Calculated properties

At the HSE06 hybrid DFT level, TiMoN2 (space group I41/amd) (on the lattice of TiNbN2) shows a N(E) within ~0.2 eV of EF of 0.497 states/eV per atom. At the r2SCAN meta-GGA level, cubic AlPt3 (space group Pm-3m, #221) shows a N(E) within ~0.2 eV of EF of 0.651 states/eV per atom and an average vF of 4.017 10⁵ m/s. At the DFT-LDA level, V6WMo (space group Amm2) shows a N(E) within ~0.2 eV of EF of 1.365 states/eV per atom. At the HISS level, monoclinic C2Hf2NbTi (space group Pm, #6) shows a N(E) within ~0.2 eV of EF of 0.406 states/eV per atom. According to N12, rhombohedral F6InNi (space group R-3, #148) has a N(E) within ~0.2 eV of EF of 0.519 states/eV per atom, a spin polarisation of the electronic states near the Fermi level of 100 % and a largest local magnetic moment (spin contribution) of 0.791 Bohr magnetons. At the HSE06 hybrid DFT level, tetragonal C4TiV4 (space group I4/m, #87) shows a N(E) within ~0.2 eV of EF of 0.401 states/eV per atom. At the r2SCAN+SOC level, tetragonal Al2CoMo (space group P4/mmm, #123) (remark: not the ground state; doubtful) shows a N(E) within ~0.2 eV of EF of 0.773 states/eV per atom. At the DFT-LDA level, cubic trichromium silicide (space group Fm-3m, #225) (on the lattice of Co3Si) shows a N(E) within ~0.2 eV of EF of 0.921 states/eV per atom, an average vF of 3.077 10⁵ m/s and a largest local magnetic moment (spin contribution) of 0.000 Bohr magnetons. According to DFT-LDA, rock-salt ZrC (space group Fm-3m) (-3% biaxial strain in the (110) plane) has a N(E) within ~0.2 eV of EF of 0.144 states/eV per atom, a ΔE vs. the undeformed cell of 40.13 meV per atom and an avg. in-plane stress (+ = tension) of -17.84 GPa. At the GGA-PBEsol level, MoCo2 (space group Cmcm) (at 5 GPa) shows a N(E) within ~0.2 eV of EF of 1.087 states/eV per atom. At the r2SCAN meta-GGA level, MoPt2 (space group Immm) (+1.6% biaxial strain in the (100) plane, other dimensions held) shows a N(E) within ~0.2 eV of EF of 0.626 states/eV per atom, an average vF of 5.190 10⁵ m/s, a ΔE vs. the undeformed cell of 16.13 meV per atom and an avg. in-plane stress (+ = tension) of 10.20 GPa. According to SCAN+rVV10, tetragonal CaHfPt2Ti (space group I-4m2, #119) has a N(E) within ~0.2 eV of EF of 0.522 states/eV per atom. According to GGA-PBEsol, A15 trimolybdenum silicide (remark: doubtful) has a N(E) within ~0.2 eV of EF of 0.409 states/eV per atom. According to r2SCAN+rVV10, Ti2AgH2 (space group I4/mmm) (on the lattice of Ti2FeH2) has a N(E) within ~0.2 eV of EF of 0.921 states/eV per atom. According to HSE06 hybrid DFT, orthorhombic cobalt monosilicide (space group Pnma, #62) (+2.4% biaxial strain in the (001) plane) has a N(E) within ~0.2 eV of EF of 0.246 states/eV per atom, a ΔE vs. the undeformed cell of 15.43 meV per atom and an avg. in-plane stress (+ = tension) of 8.913 GPa. According to v2-sregTM, orthorhombic Ag2In (space group Cmcm, #63) (-1.5% biaxial strain in the (001) plane) has a N(E) within ~0.2 eV of EF of 0.289 states/eV per atom. According to HSE12s, rhombohedral molybdenum(III) oxide (space group R-3c, #167) (+1.5% uniaxial strain along [11-20]) has a N(E) within ~0.2 eV of EF of 0.112 states/eV per atom. At the GGA-PBEsol level, TaIrTiAl (space group F-43m) (remark: not the ground state) shows a N(E) within ~0.2 eV of EF of 0.870 states/eV per atom, an average vF of 2.392 10⁵ m/s, a spin polarisation of the electronic states near the Fermi level of -3.69 %, a Hill-averaged shear modulus GH of 81.72 GPa, an E_VRH of 215.4 GPa and an elastic stiffness coefficient c11 of 265.2 GPa. At the r2SCAN meta-GGA level, tetragonal Co2HfSi2 (space group I4/mmm, #139) (+2% biaxial strain in the (110) plane, other dimensions held) shows a N(E) within ~0.2 eV of EF of 0.447 states/eV per atom, a ΔE vs. the undeformed cell of 15.73 meV per atom and an avg. in-plane stress (+ = tension) of 9.181 GPa. At the r2SCAN+SOC level, SrAuSb (space group P-6m2) (+1.6% uniaxial strain along [11-20], other dimensions held) shows a N(E) within ~0.2 eV of EF of 0.083 states/eV per atom. At the r2SCAN meta-GGA level, B2 iron monosilicide (+1% biaxial strain in the (111) plane) shows a N(E) within ~0.2 eV of EF of 0.274 states/eV per atom, an average vF of 1.510 10⁵ m/s, a ΔE vs. the undeformed cell of 2.472 meV per atom and an avg. in-plane stress (+ = tension) of 3.858 GPa. At the DFT-LDA level, orthorhombic ordered Sn0.5Ge0.25Si0.25 (space group Pmm2, #25) (+1.5% biaxial strain in the (001) plane) shows a N(E) within ~0.2 eV of EF of 0.044 states/eV per atom, a ΔE vs. the undeformed cell of 3.792 meV per atom and an avg. in-plane stress (+ = tension) of 1.483 GPa. At the r2SCAN+rVV10 level, In2SnSTe2 (space group P3m1) (on the lattice of In2GeSTe2) shows a N(E) within ~0.2 eV of EF of 0.425 states/eV per atom. According to r2SCAN meta-GGA, cubic CdNi4Yb (space group F-43m, #216) (-2% biaxial strain in the (111) plane) has a N(E) within ~0.2 eV of EF of 2.604 states/eV per atom, a ΔE vs. the undeformed cell of 9.784 meV per atom and an avg. in-plane stress (+ = tension) of -5.911 GPa.